Computed values

Q: What does DFT-r2SCAN give for NbMg<sub>3</sub>O<sub>4</sub> (space group Cmmm) (remark: doubtful: the cells may be in different spin or electronic states, so their differences needn't come from the stated change)?
A: The bulk modulus K is 186 GPa.

Q: What does MACE-MPA-0 (machine-learned potential) give for Ta11Cr (space group Cmmm)?
A: The bulk modulus K is 209 GPa.

Task: estimate the DFT-r2SCAN result for Al<sub>4</sub>C<sub>2</sub>SSe (space group I-4).
Answer: bulk modulus K 116 GPa

Q: What does MACE-MPA-0 (machine-learned potential) give for Nb4Mn4Ni4Zn3Ga (space group P-43m)?
A: The bulk modulus K is 152 GPa.

Task: estimate the DFT-r2SCAN result for GaCoRuZr (space group F-43m).
Answer: bulk modulus K 196 GPa

Task: estimate the DFT-r2SCAN result for CrSc<sub>3</sub>N (space group Pm-3m) (remark: not the ground state).
Answer: bulk modulus K 103 GPa

Task: estimate the DFT-r2SCAN result for YAg<sub>2</sub>NaCl<sub>6</sub> (space group R3).
Answer: bulk modulus K 33 GPa

Task: estimate the DFT-PBEsol result for AlHfN (space group P4/nmm).
Answer: bulk modulus K 139 GPa

Task: estimate the MACE-MPA-0 (machine-learned potential) result for SrRh2Se6 (space group P-31m).
Answer: bulk modulus K 56 GPa

Task: estimate the rev-vdW-DF2 result for TiPtS3Se (space group Pm).
Answer: bulk modulus K 42 GPa

Q: What does rev-vdW-DF2 give for ZrSSe (space group P6<sub>3</sub>mc)?
A: The bulk modulus K is 35 GPa.

Task: estimate the MEAM (force field) result for Co7Pd (space group P-6m2).
Answer: bulk modulus K 242 GPa

Q: What does DFT-r2SCAN give for IrV<sub>3</sub>N (space group Pm-3m)?
A: The bulk modulus K is 284 GPa.

Task: estimate the PET-OMat-S (machine-learned potential) result for Al<sub>2</sub>Mn<sub>3</sub>Ge (space group Cmmm).
Answer: bulk modulus K 140 GPa

Task: estimate the SG4 result for Mg2TiPb (space group P4/mmm).
Answer: bulk modulus K 66 GPa

Task: estimate the MACE-MPA-0 (machine-learned potential) result for AuAg<sub>2</sub>RbS<sub>2</sub> (space group C2/c).
Answer: bulk modulus K 11 GPa

Task: estimate the HSE06+D3(BJ) result for C<sub>14</sub>H<sub>4</sub>Br<sub>6</sub>N<sub>4</sub> (space group P-1).
Answer: bulk modulus K 12 GPa

Q: What does DFT-r2SCAN give for PdIn2 (space group Fm-3m)?
A: The bulk modulus K is 89 GPa.

Q: What does DFT-r2SCAN give for PdAuSc (space group P4/mmm)?
A: The bulk modulus K is 133 GPa.

Task: estimate the DFT-PBEsol result for Cu9Cd2Ge (space group P4/mmm).
Answer: bulk modulus K 139 GPa

Q: What does PET-OMat-S (machine-learned potential) give for SiC (silicon carbide) (space group P3m1)?
A: The bulk modulus K is 190 GPa.
In the lab, SiC (β (cubic), F-43m) shows a bulk modulus of 224 GPa.

Task: estimate the PET-OMat-S (machine-learned potential) result for MnLaSb<sub>2</sub> (space group P4/nmm).
Answer: bulk modulus K 47 GPa

Task: estimate the PET-OMat-S (machine-learned potential) result for IrV<sub>9</sub> (space group C2/m).
Answer: bulk modulus K 196 GPa

Q: What does DFT-HSE06 give for Al<sub>4</sub>Ni<sub>3</sub>Rh (space group P4/mmm)?
A: The bulk modulus K is 181 GPa.